Computed values

According to PET-OMat-S (machine-learned potential), IrTi2 (I4/mmm, no. 139) has an energy of formation of -0.71 eV per atom.
At the SG4 level, AsBiGa4P2 (P-42m, no. 111) shows an energy of formation of -0.14 eV per atom.
At the r²SCAN level, Ba10AsP5 (Amm2) shows an energy of formation of -1.15 eV per atom.
At the r²SCAN level, Br2LuS2Sc (Pmm2, no. 25) (remark: doubtful: it includes the strain energy of another functional's geometry) shows an energy of formation of -2.24 eV per atom.
According to r²SCAN+D3(BJ), a sheet of Ni2PTe2 (P63/mmc) (1 layer) has an energy of formation of -0.21 eV per atom.
At the vdW-DF-cx level, Ru2Si2Zr (I4/mmm, no. 139) (remark: doubtful: it includes the strain energy of another functional's geometry) shows an energy of formation of -0.77 eV per atom.
At the AM05 level, Hf3Te (I-4, no. 82) (remark: doubtful: it includes the strain energy of another functional's geometry) shows an energy of formation of -0.39 eV per atom.
According to SevenNet-0 (machine-learned potential), CaO4 (P2/m) (remark: doubtful: it relaxed to a cell whose proportions differ from the given one's by over 8%) has an energy of formation of -1.13 eV per atom.
At the r²SCAN+D3(BJ)-ATM level, Cs2TeCl4I2 (I4/mmm) shows an energy of formation of -1.44 eV per atom.
At the GGA-PBEsol level, Cl5F3H4Na4 (Cm, no. 8) shows an energy of formation of -1.60 eV per atom.
According to LDA, S5SeZn6 (C2, no. 5) (remark: doubtful: it includes the strain energy of another functional's geometry) has an energy of formation of -0.88 eV per atom.
According to PET-MAD-S 1.6 (machine-learned potential), BaIr2As2 (I4/mmm) has an energy of formation of -0.76 eV per atom.
At the r²SCAN+SOC level, Ca4Pt3 (R-3m, no. 166) shows an energy of formation of -0.85 eV per atom.
According to GGA-PBEsol, CSSe2Tl2 (Cc, no. 9) has an energy of formation of 0.06 eV per atom.
At the PET-OMAD-S (machine-learned potential) level, ordered YAuSi0.5Ge0.5 (Cm, no. 8) shows an energy of formation of -0.90 eV per atom.
At the r²SCAN+D3(BJ) level, a sheet of Zr2TiSe3Te3 (Cm) (1 layer) shows an energy of formation of -1.12 eV per atom.
At the SevenNet-0+D3(BJ) (machine-learned potential) level, a nanosheet of ordered Mg0.5Cd0.5I2 (P2/m, no. 10) (number of layers: 1) shows an energy of formation of -1.08 eV per atom.
At the r²SCAN level, Ba3CaO6Sr2 (P-62m, no. 189) shows an energy of formation of -2.84 eV per atom.
At the GGA-PBEsol level, BrI2Pt (C2/c, no. 15) shows an energy of formation of -0.38 eV per atom.
According to revTPSS, C5W3Zr3 (Cm, no. 8) (remark: doubtful: it includes the strain energy of another functional's geometry) has an energy of formation of -0.56 eV per atom.
According to LDA, Au2Cu2Pd (C2/m, no. 12) (remark: doubtful: it includes the strain energy of another functional's geometry) has an energy of formation of -0.06 eV per atom.
According to GGA-PBEsol, TaNbWMo3 (P21/m) has an energy of formation of -0.10 eV per atom.
According to MS-PBEl, Pd2SbSr (Pnma, no. 62) (remark: doubtful: it includes the strain energy of another functional's geometry) has an energy of formation of -0.81 eV per atom.
At the r²SCAN+rVV10 level, Hg3S4Sn (P-43m, no. 215) (remark: doubtful: it includes the strain energy of another functional's geometry) shows an energy of formation of -0.19 eV per atom.
According to r²SCAN, TaW5 (C2/m) has an energy of formation of -0.07 eV per atom.
According to optB88-vdW, H2ILa (R-3m, no. 166) (remark: doubtful: it includes the strain energy of another functional's geometry) has an energy of formation of -1.13 eV per atom.
According to PET-OMAD-S (machine-learned potential), Ba8Ir4Al3Ga (R3m) has an energy of formation of -0.35 eV per atom.
At the GGA-PBEsol level, CsHg2Se2Te2Tl (C2, no. 5) shows an energy of formation of -0.35 eV per atom.
According to MACE-MPA-0 (machine-learned potential), MnV3 (Fm-3m, no. 225) has an energy of formation of -0.18 eV per atom.
At the MS1 level, Ge3NbTa4Ti (R3, no. 146) shows an energy of formation of 0.01 eV per atom.
At the SOGGA level, BaSrPt2Te2 (Imm2) shows an energy of formation of -1.06 eV per atom.
At the r²SCAN+SOC level, BiPd4Pt4 (I4/mmm, no. 139) (remark: doubtful: it includes the strain energy of another functional's geometry) shows an energy of formation of -0.07 eV per atom.